DFT results

CuZnF4 (P21/c) by r²SCAN => D<sub>calc</sub> 4.96 g/cm^3, cohesive energy 3.69 eV per atom
Mg2ZnP2 (P3m1) by LAK => D<sub>calc</sub> 2.97 g/cm^3